First-principles data

According to RPBE, 6-atom copper cluster on the (0001) surface of cobalt (lowest-energy structure lying parallel to the surface) has a minimum Cu–Cu distance within the cluster of 2.53 angstrom, a closest contact with a surface Co atom of 2.47 angstrom, an overall charge state of the cluster from Bader charge analysis of -0.14 e, a Hirshfeld net spin population N↑ − N↓ of the cluster of 0.3 μB and an adhesion energy of the cluster to the support, without cluster relaxation energy (positive = attractive) of 7.09 eV.
At the r²SCAN+rVV10 level, a 3-atom Cu cluster on bare TiC(100) (lowest heaped or upright form) shows a minimum Cu–Cu distance within the cluster of 2.31 angstrom, a closest contact with a surface C atom of 1.89 angstrom, an overall charge state of the cluster from Bader charge analysis of 0.18 e, a Hirshfeld net spin population N↑ − N↓ of the cluster of 0.0 μB and an adhesion energy of the cluster to the support, without cluster relaxation energy (positive = attractive) of 5.34 eV.
According to r²SCAN+rVV10, Cu_n (n = 6) on an α-cristobalite SiO2(101) slab with 4.9 surface Si-H bonds per nm² (lowest-energy structure lying parallel to the surface) (remark: the flat form isn't level) has a minimum Cu–Cu distance within the cluster of 2.30 angstrom, a closest contact with a surface H atom of 1.65 angstrom, an overall charge state of the cluster from Bader charge analysis of 0.05 e, a Hirshfeld net spin population N↑ − N↓ of the cluster of 0.0 μB and an adhesion energy of the cluster to the support, without cluster relaxation energy (positive = attractive) of 1.31 eV.
At the GGA-PBEsol level, a 4-atom Cu cluster on bare cubic TaN(100), distorted (lowest heaped or upright form) (remark: a soft, vacancy-free slab, unlike the real crystal) shows a minimum Cu–Cu distance within the cluster of 2.29 angstrom, a closest contact with a surface N atom of 1.91 angstrom, an overall charge state of the cluster from Bader charge analysis of -0.11 e, a Hirshfeld net spin population N↑ − N↓ of the cluster of 0.0 μB and an adhesion energy of the cluster to the support, without cluster relaxation energy (positive = attractive) of 5.44 eV.
At the r²SCAN+rVV10 level, a 4-atom Cu cluster on monolayer MoSe2 (lowest flat-lying form) shows a minimum Cu–Cu distance within the cluster of 2.27 angstrom, a closest contact with a surface Se atom of 2.34 angstrom, an overall charge state of the cluster from Bader charge analysis of 0.39 e, a Hirshfeld net spin population N↑ − N↓ of the cluster of 0.0 μB and an adhesion energy of the cluster to the support, without cluster relaxation energy (positive = attractive) of 2.52 eV.
At the r²SCAN+rVV10 level, an adsorbed copper cluster of 6 atoms on single-layer MoTe2 (lowest-energy structure lying parallel to the surface) shows a minimum Cu–Cu distance within the cluster of 2.36 angstrom, a closest contact with a surface Te atom of 2.54 angstrom, an overall charge state of the cluster from Bader charge analysis of 0.09 e, a Hirshfeld net spin population N↑ − N↓ of the cluster of 0.0 μB and an adhesion energy of the cluster to the support, without cluster relaxation energy (positive = attractive) of 3.56 eV.
At the r²SCAN+rVV10 level, a 6-atom Cu cluster on Si(110), with one H on each top Si atom (lowest heaped or upright form) shows a minimum Cu–Cu distance within the cluster of 2.31 angstrom, a closest contact with a surface H atom of 1.57 angstrom, a Hirshfeld net spin population N↑ − N↓ of the cluster of 0.0 μB and an adhesion energy of the cluster to the support, without cluster relaxation energy (positive = attractive) of 3.49 eV.
According to r²SCAN+rVV10, a 3-atom Cu cluster on hydroxylated monoclinic HfO2(-111), with 2.3 terminal OH and 2.3 bridging OH per nm² (energetically best mounded or standing shape) has a minimum Cu–Cu distance within the cluster of 2.31 angstrom, a closest contact with a surface O atom of 1.99 angstrom, an overall charge state of the cluster from Bader charge analysis of 0.13 e, a Hirshfeld net spin population N↑ − N↓ of the cluster of 0.7 μB and an adhesion energy of the cluster to the support, without cluster relaxation energy (positive = attractive) of 3.04 eV.
At the r²SCAN+rVV10 level, an adsorbed copper cluster of 5 atoms on single-layer WS2 (energetically best mounded or standing shape) shows a minimum Cu–Cu distance within the cluster of 2.31 angstrom, a closest contact with a surface S atom of 2.15 angstrom, an overall charge state of the cluster from Bader charge analysis of 0.42 e, a Hirshfeld net spin population N↑ − N↓ of the cluster of 0.7 μB and an adhesion energy of the cluster to the support, without cluster relaxation energy (positive = attractive) of 3.04 eV.
At the r²SCAN+rVV10 level, Cu_3 on TiN(111) whose next N layer is fully replaced by O (energetically best mounded or standing shape) (remark: an idealized termination) shows a minimum Cu–Cu distance within the cluster of 2.28 angstrom, a closest contact with a surface O atom of 1.87 angstrom, an overall charge state of the cluster from Bader charge analysis of 0.83 e, a Hirshfeld net spin population N↑ − N↓ of the cluster of 0.0 μB and an adhesion energy of the cluster to the support, without cluster relaxation energy (positive = attractive) of 3.53 eV.
According to r²SCAN+rVV10, a 6-atom Cu cluster on bare rutile TiO2(110) (lowest flat-lying form) (remark: depends on the slab's thickness) has a minimum Cu–Cu distance within the cluster of 2.33 angstrom, a closest contact with a surface O atom of 1.95 angstrom, an overall charge state of the cluster from Bader charge analysis of 1.70 e, a Hirshfeld net spin population N↑ − N↓ of the cluster of 0.0 μB and an adhesion energy of the cluster to the support, without cluster relaxation energy (positive = attractive) of 5.27 eV.
According to r²SCAN+rVV10, a 4-atom Cu cluster on bare InP(110) (lowest flat-lying form) has a minimum Cu–Cu distance within the cluster of 2.28 angstrom, a closest contact with a surface P atom of 2.19 angstrom, an overall charge state of the cluster from Bader charge analysis of 0.22 e, a Hirshfeld net spin population N↑ − N↓ of the cluster of 0.0 μB and an adhesion energy of the cluster to the support, without cluster relaxation energy (positive = attractive) of 6.86 eV.
According to r²SCAN+rVV10, a 3-atom Cu cluster on 4H-SiC(0001), with one H on each top Si atom (lowest heaped or upright form) has a minimum Cu–Cu distance within the cluster of 2.27 angstrom, a closest contact with a surface H atom of 1.53 angstrom, an overall charge state of the cluster from Bader charge analysis of 0.01 e, a Hirshfeld net spin population N↑ − N↓ of the cluster of 0.5 μB and an adhesion energy of the cluster to the support, without cluster relaxation energy (positive = attractive) of 1.73 eV.
At the r²SCAN+rVV10 level, a cluster of 6 copper atoms on adsorbate-free CoSi2(111) whose surface is a Si-Co-Si trilayer (lowest-energy structure lying parallel to the surface) shows a minimum Cu–Cu distance within the cluster of 2.44 angstrom, a closest contact with a surface Si atom of 2.37 angstrom, an overall charge state of the cluster from Bader charge analysis of 0.01 e, a Hirshfeld net spin population N↑ − N↓ of the cluster of 0.0 μB and an adhesion energy of the cluster to the support, without cluster relaxation energy (positive = attractive) of 16.82 eV.
At the r²SCAN+rVV10 level, Cu_3/1T-HfS2 (monolayer) (lowest-energy structure lying parallel to the surface) (remark: the flat form isn't level) shows a minimum Cu–Cu distance within the cluster of 2.32 angstrom, a closest contact with a surface S atom of 2.23 angstrom, an overall charge state of the cluster from Bader charge analysis of 0.77 e, a Hirshfeld net spin population N↑ − N↓ of the cluster of 0.0 μB and an adhesion energy of the cluster to the support, without cluster relaxation energy (positive = attractive) of 3.68 eV.
According to r²SCAN+rVV10, a 3-atom Cu cluster on bare GaAs(110) (lowest flat-lying form) has a minimum Cu–Cu distance within the cluster of 2.44 angstrom, a closest contact with a surface Ga atom of 2.40 angstrom, an overall charge state of the cluster from Bader charge analysis of 0.33 e, a Hirshfeld net spin population N↑ − N↓ of the cluster of 0.4 μB and an adhesion energy of the cluster to the support, without cluster relaxation energy (positive = attractive) of 5.55 eV.
At the r²SCAN+rVV10 level, the Cu_2 cluster on W(110) with a 1/2 ML (2×1) O overlayer in threefold hollows (lowest-energy structure lying parallel to the surface) shows a minimum Cu–Cu distance within the cluster of 2.49 angstrom, a closest contact with a surface W atom of 2.48 angstrom, an overall charge state of the cluster from Bader charge analysis of -0.09 e, a Hirshfeld net spin population N↑ − N↓ of the cluster of 0.0 μB and an adhesion energy of the cluster to the support, without cluster relaxation energy (positive = attractive) of 4.79 eV.
According to r²SCAN+rVV10, a cluster of 4 Cu atoms on the bare GaN(10-10) surface (energetically best mounded or standing shape) has a minimum Cu–Cu distance within the cluster of 2.26 angstrom, a closest contact with a surface N atom of 1.87 angstrom, an overall charge state of the cluster from Bader charge analysis of 0.32 e, a Hirshfeld net spin population N↑ − N↓ of the cluster of 0.0 μB and an adhesion energy of the cluster to the support, without cluster relaxation energy (positive = attractive) of 5.71 eV.
According to r²SCAN+rVV10, an adsorbed copper cluster of 3 atoms on single-layer MoS2 (energetically best mounded or standing shape) has a minimum Cu–Cu distance within the cluster of 2.30 angstrom, a closest contact with a surface S atom of 2.21 angstrom, an overall charge state of the cluster from Bader charge analysis of 0.63 e, a Hirshfeld net spin population N↑ − N↓ of the cluster of 0.1 μB and an adhesion energy of the cluster to the support, without cluster relaxation energy (positive = attractive) of 2.80 eV.
At the r²SCAN+rVV10 level, 6-atom copper cluster on the (0001) surface of ruthenium (lowest-energy structure lying parallel to the surface) shows a minimum Cu–Cu distance within the cluster of 2.52 angstrom, a closest contact with a surface Ru atom of 2.49 angstrom, an overall charge state of the cluster from Bader charge analysis of 0.14 e, a Hirshfeld net spin population N↑ − N↓ of the cluster of 0.0 μB and an adhesion energy of the cluster to the support, without cluster relaxation energy (positive = attractive) of 12.29 eV.
At the r²SCAN+rVV10 level, a 6-atom Cu cluster on Cu(100) (lowest heaped or upright form) shows a minimum Cu–Cu distance within the cluster of 2.38 angstrom, a closest contact with a surface Cu atom of 2.38 angstrom, an overall charge state of the cluster from Bader charge analysis of -0.06 e, a Hirshfeld net spin population N↑ − N↓ of the cluster of 0.0 μB and an adhesion energy of the cluster to the support, without cluster relaxation energy (positive = attractive) of 11.28 eV.
At the r²SCAN+rVV10 level, a 3-atom Cu cluster on β-Si3N4(10-10) with 4.5 NH2 and 4.5 NH per nm² (lowest heaped or upright form) shows a minimum Cu–Cu distance within the cluster of 2.25 angstrom, a closest contact with a surface N atom of 1.96 angstrom, an overall charge state of the cluster from Bader charge analysis of -0.06 e, a Hirshfeld net spin population N↑ − N↓ of the cluster of 0.7 μB and an adhesion energy of the cluster to the support, without cluster relaxation energy (positive = attractive) of 2.96 eV.
According to r²SCAN+rVV10, an adsorbed copper cluster of 5 atoms on single-layer WSe2 (energetically best mounded or standing shape) has a minimum Cu–Cu distance within the cluster of 2.30 angstrom, a closest contact with a surface Se atom of 2.29 angstrom, an overall charge state of the cluster from Bader charge analysis of 0.24 e, a Hirshfeld net spin population N↑ − N↓ of the cluster of 0.7 μB and an adhesion energy of the cluster to the support, without cluster relaxation energy (positive = attractive) of 2.69 eV.
According to r²SCAN+rVV10, a 3-atom Cu cluster on bare hexagonal La2O3(0001) (lowest flat-lying form) has a minimum Cu–Cu distance within the cluster of 2.27 angstrom, a closest contact with a surface O atom of 1.87 angstrom, an overall charge state of the cluster from Bader charge analysis of -0.06 e, a Hirshfeld net spin population N↑ − N↓ of the cluster of 0.5 μB and an adhesion energy of the cluster to the support, without cluster relaxation energy (positive = attractive) of 3.22 eV.